Task: estimate the r2SCAN+rVV10 result for In₃Al₂GaN₃As₃ (Cm).
Answer: mean density of states in a window of roughly ±0.4 eV centred on EF 0.072 states/eV per atom

Task: estimate the PBE+D3(BJ) result for ReMoSe₄ (P-3m1).
Answer: mean density of states in a window of roughly ±0.4 eV centred on EF 0.466 states/eV per atom